{"formula": "TbCsSiS₄(001) surface", "sg": "P2₁2₁2₁", "case": "outermost layer Cs, subsurface S, from the bulk band edges", "xc": "HSE", "remark": "4f levels left out", "electron affinity χ [eV]": 0.5}